r²SCAN+D3(BJ) gives Hf2Sn3S6Se4 [P3m1] a mean electron effective mass of 0.54 m_e. PBEsol+SOC predicts that Ba2LaSbO6 [Fm-3m] (on the lattice of Ba2DySbO6) has a mean electron effective mass of 0.53 m_e. DFT-PBEsol gives Sc2YLa3O9 [P3m1, No. 156] a mean electron effective mass of 1.46 m_e. DFT (r2SCAN) predicts that BaAl2ZrO6 [R-3] has a mean electron effective mass of 0.63 m_e. optB88-vdW predicts that MgPb3S4 [P4/mmm, No. 123] has a mean electron effective mass of 0.16 m_e. TM predicts that AlKSeS [P-1, No. 2] (P-1 configuration, 43% heteroatomic pairs) has a mean electron effective mass of 0.31 m_e. DFT-PBEsol predicts that MnK2S2 [Ibam, No. 72] (under uniaxial strain of -1.5% in the [100] direction) has a mean electron effective mass of 3.97 m_e. r²SCAN+rVV10 gives ZnAt2 [P6_3mc, No. 186] a mean electron effective mass of 0.33 m_e. rVV10 gives C8H6N2O2Se4 [P-1, No. 2] (ε_biax = -0.8% in the (100) plane) (remark: doubtful) a mean electron effective mass of 0.83 m_e. r²SCAN+rVV10 predicts that Mg3BaO4 [Cmmm, No. 65] has a mean electron effective mass of 0.32 m_e. HISS predicts that rubidium fluoride [R3m, No. 160] has a mean electron effective mass of 0.50 m_e. DFT (r2SCAN) gives BaGeS2O8 [R-3m] (remark: doubtful) a mean electron effective mass of 1.28 m_e. SCAN+rVV10 predicts that Ga2O2ClBr [Pmm2] has a mean electron effective mass of 0.32 m_e. hybrid DFT (HSE06) gives YAuOS [Cmme] (-1% biaxial strain in the (001) plane) a mean electron effective mass of 1.11 m_e. HSE06+D3(BJ) gives C7H4NiO2S7 [C2/c, No. 15] (under an applied pressure of 1 GPa) a mean electron effective mass of 3.39 m_e. DFT-PBEsol gives Tl2GeBr3Cl2I [Cm, No. 8] a mean electron effective mass of 0.59 m_e.